Computed values

otherwise bare Si(001)-(2×1), reaction PCl2* → PCl* + Cl* (decomposition of an adsorbed fragment; the group's Cl moves to a surface Si atom that is two bonds from its site, and its P atom bonds to a surface Si atom that is two bonds from its site) at the two atoms of one dimer (Si-PCl2 and Si-Cl), cell cross-section 2.36 nm² parallel to the surface by transition-state theory on rev-vdW-DF2//r2SCAN+rVV10 (remark: r2SCAN+rVV10 missed its lab check on barriers; a bare dimer is flat rather than buckled in some state) → decadic logarithm of the kinetic constant for passing over the barrier, k in s⁻¹, at 400 °C 11.3, decadic logarithm of the kinetic constant for passing over the barrier, k in s⁻¹, at 600 °C 11.6, decadic logarithm of the kinetic constant for passing over the barrier, k in s⁻¹, at 800 °C 11.8, decadic logarithm of the kinetic constant for passing over the barrier, k in s⁻¹, at 1000 °C 11.9
α-cristobalite SiO2(101) with 4.9 Q3 silanols (single Si-OH) per nm², reaction O-SiMe3* + N2O → O-SiMe2(OMe)* + N2 (oxidant's insertion; following O-H* + SiMe3(NMe2) → O-SiMe3* + HNMe2; the grafted Si is bonded to one O of the surface), cell cross-section 1.63 nm² parallel to the surface by transition-state theory on HSE06-D3(BJ)//r2SCAN+rVV10 (remark: not checked against measurements) → log k (base 10, s⁻¹) referenced to the adsorbed state, T = 300 °C -13.4, log k (base 10, s⁻¹) referenced to the adsorbed state, T = 400 °C -9.6
otherwise clean Si(001)-2×1, reaction F* + H* → HF(g) (recombinative desorption) at the two atoms of one dimer (Si-F and Ge-H), calculated in a cell of 2.36 square nanometers by transition-state theory on rev-vdW-DF2//r2SCAN+rVV10 (remark: r2SCAN+rVV10 missed its lab check on barriers; the products lie above the transition state) → barrier-crossing rate constant at 400 °C expressed as log10(k/s⁻¹) -2.7, barrier-crossing rate constant at 600 °C expressed as log10(k/s⁻¹) 1.0, barrier-crossing rate constant at 800 °C expressed as log10(k/s⁻¹) 3.3, barrier-crossing rate constant at 1000 °C expressed as log10(k/s⁻¹) 4.9
otherwise H-covered Ge(001)-2×1, reaction Br* + H* → HBr(g) (recombinative desorption) at the two atoms of one dimer (Ge-Br and Ge-H), 2.56 nm² cell by transition-state theory on HSE06-D3(BJ)//r2SCAN+rVV10 (remark: r2SCAN+rVV10 missed its lab check on barriers; the products lie above the transition state; the saddle may be that of another motion) → decadic logarithm of the kinetic constant for passing over the barrier, k in s⁻¹, at 300 °C -2.7, decadic logarithm of the kinetic constant for passing over the barrier, k in s⁻¹, at 400 °C -0.2, decadic logarithm of the kinetic constant for passing over the barrier, k in s⁻¹, at 500 °C 1.7
β-Si3N4(0001) surface with 6.0 NH2/nm² and 6.0 NH/nm², reaction N-H* + Si(nPr)(OMe)3 → N-Si(nPr)(OMe)2* + MeOH (first ligand exchange), cell cross-section 1.50 nm² parallel to the surface by transition-state theory on ωB97M-V//r2SCAN+rVV10 with a CCSD(T) cluster correction (remark: r2SCAN+rVV10 missed its lab check on barriers; a higher saddle may lie on the way) → log k (base 10, s⁻¹) referenced to the adsorbed state, T = 100 °C -3.8, log k (base 10, s⁻¹) referenced to the adsorbed state, T = 200 °C -0.5, log k (base 10, s⁻¹) referenced to the adsorbed state, T = 300 °C 1.7, log k (base 10, s⁻¹) referenced to the adsorbed state, T = 400 °C 3.2